Computed values

Task: estimate the LDA result for hexagonal ordered Zr₀.₅Ti₀.₅N (P6̄m2) ((0001) in-plane biaxial strain of -1.5%).
Answer: volume 10 Å³/atom